Calculations on the reaction Si2H6(g) → Si2H5* + H* (dissociative adsorption) at the two atoms of one dimer (bare Si and bare Si) on clean Si(001)-2×1 at an in-plane strain of −1.5% (2.29 nm² surface cell) with transition-state theory on HSE06-D3(BJ)//r2SCAN+rVV10 (remark: r2SCAN+rVV10 missed its lab check on barriers) yield a log10 of the rate constant in s⁻¹ from the adsorbed state at 1000 °C of 10.6. With transition-state theory on HSE06-D3(BJ)//r2SCAN+rVV10, we obtain for the reaction GeH4(g) → GeH3* + H* (dissociative adsorption) at the two atoms of one dimer (bare Ge and bare Ge) on otherwise H-covered Si(001)-2×1 (2.36 nm² cell) (remark: r2SCAN+rVV10 missed its lab check on barriers) a log10 of the rate constant in s⁻¹ from the adsorbed state at 800 °C of 9.6 and a log10 of the rate constant in s⁻¹ from the adsorbed state at 1000 °C of 10.0. With transition-state theory on r2SCAN+rVV10, we obtain for the reaction O-Mo(NMe2)3* → O-Mo(NMe2)(NMeCH2)* + HNMe2 (hydrogen transfer between ligands; following O-H* + Mo(NMe2)4 → O-Mo(NMe2)3* + HNMe2; the grafted Mo is bonded to one O of the surface) on α-cristobalite SiO2(101) with 4.9 single silanols per nm² (1.63 nm² cell) (remark: not checked against measurements; a spin crossing wasn't calculated) a log10[k(100 °C)/s⁻¹] of -6.4, a log10[k(200 °C)/s⁻¹] of -2.5, a log10[k(300 °C)/s⁻¹] of 0.1 and a log10[k(400 °C)/s⁻¹] of 1.9.